DFT results

| crystal | symmetry | case | method | HSE06 conductivity effective mass of electrons [m₀] |
|---|---|---|---|---|
| Be2CuBS4 | I-42m | carriers: electrons | a thermal average over PBEsol's bands (fitted to HSE06's, with spin-orbit coupling) | 0.444 |
| InTlF6 | Pmn21 | carriers: electrons | a thermal average over PBEsol's bands (fitted to HSE06's) | 0.399 |
| GaInO3 | R3c | carriers: electrons | a thermal average over PBEsol's bands (fitted to HSE06's) | 0.233 |
| HoTlS2 | R-3m | - | a thermal average over PBEsol's bands (fitted to HSE06's) | 0.892 |